First-principles data

At the r2SCAN+rVV10 level, LuBiTe3 (11-20) (R3m) shows a surface energy of 0.71 J/m².